HSE06 run on Hf0.5Zr0.5O2:(Gd,Nb) in the polar Pca2₁ phase, on 12.5% and 12.5% of cation sites respectively, zero external stress, one Hf12Zr12Gd4Nb4O64 SQS supercell, one domain, index 1 for the long axis and 3 for the polar axis, pointing along P relative to fluorite (remark: not checked against measurements) finished: stress-form piezoelectric constant (e33) = -2.39 C/m², stress-form piezoelectric constant (e31) = -3.82 C/m², stress-form piezoelectric constant (e32) = -2.56 C/m², stress-form piezoelectric constant (e15) = -0.56 C/m², stress-form piezoelectric constant (e24) = 0.65 C/m²
LDA run on barium-doped Hf0.5Zr0.5O2 in the polar Pca2_1 phase, Ba on 3.12% of cation sites with compensating V_O on 1.56% of O sites, (001)-oriented film, ε = +3% (biaxial), one Zr16Hf15BaO63 special quasirandom structure, monodomain, x1 along the long cell axis, x3 along P referenced to fluorite (remark: not checked against measurements) finished: stress-form piezoelectric constant (e33) = -2.46 C/m², stress-form piezoelectric constant (e31) = -3.22 C/m², stress-form piezoelectric constant (e32) = -2.29 C/m², stress-form piezoelectric constant (e15) = -0.67 C/m², stress-form piezoelectric constant (e24) = 0.36 C/m²
HSE06 run on w-GaN:(Zn,O) with Zn substituting 4.17% of cations and O substituting 4.17% of anions, no applied stress, one SQS realization with cell contents Ga46Zn2N46O2, uniformly poled (one domain) (remark: not checked against measurements) finished: stress-form piezoelectric constant (e33) = 0.79 C/m², stress-form piezoelectric constant (e31) = -0.41 C/m², stress-form piezoelectric constant (e15) = -0.29 C/m², effective piezoelectric stress coefficient e31,f of a clamped film = -0.60 C/m²
LDA run on Ca/Si co-substituted wurtzite GaN with cation-site fractions of 16.7% Ca and 16.7% Si, (0001) layer biaxially strained by +2%, one quasi-random Ga32Ca8Si8N48 structure, one polar domain (remark: not checked against measurements) finished: stress-form piezoelectric constant (e33) = 1.24 C/m², stress-form piezoelectric constant (e31) = -0.27 C/m², stress-form piezoelectric constant (e15) = -0.20 C/m², effective piezoelectric stress coefficient e31,f of a clamped film = -0.73 C/m²
LDA run on w-AlN:La with La at 16.7% of cation sites, (0001) layer biaxially strained by +2%, one quasi-random Al40La8N48 structure, one polar domain (remark: not checked against measurements) finished: stress-form piezoelectric constant (e33) = 1.73 C/m², stress-form piezoelectric constant (e31) = -0.57 C/m², stress-form piezoelectric constant (e15) = -0.49 C/m², effective piezoelectric stress coefficient e31,f of a clamped film = -1.25 C/m²
LDA run on Ti-doped polar orthorhombic ZrO2 (Pca2₁) with Ti on 6.25% of cation sites, (111)-oriented film, ε = 0% (biaxial), one Zr30Ti2O64 special quasirandom structure, monodomain, x1 along the long cell axis, x3 along P referenced to fluorite (remark: not checked against measurements) finished: stress-form piezoelectric constant (e33) = -1.96 C/m², stress-form piezoelectric constant (e31) = -1.68 C/m², stress-form piezoelectric constant (e32) = -2.00 C/m², stress-form piezoelectric constant (e15) = -0.31 C/m², stress-form piezoelectric constant (e24) = 0.81 C/m²
PBEsol run on wurtzite GaN with Lu on 33.3% of the cation sites, (0001) film at +1% biaxial strain, one quasi-random Ga32Lu16N48 cell, single domain (remark: not checked against measurements) finished: stress-form piezoelectric constant (e33) = 2.03 C/m², stress-form piezoelectric constant (e31) = -0.54 C/m², stress-form piezoelectric constant (e15) = -0.22 C/m², effective piezoelectric stress coefficient e31,f of a clamped film = -1.69 C/m²
HSE06 run on Zn/Sn co-substituted wurtzite AlN with cation-site fractions of 12.5% Zn and 12.5% Sn, no applied stress, one SQS realization with cell contents Al36Zn6Sn6N48, uniformly poled (one domain) (remark: not checked against measurements) finished: stress-form piezoelectric constant (e33) = 1.44 C/m², stress-form piezoelectric constant (e31) = -0.61 C/m², stress-form piezoelectric constant (e15) = -0.36 C/m², effective piezoelectric stress coefficient e31,f of a clamped film = -1.05 C/m²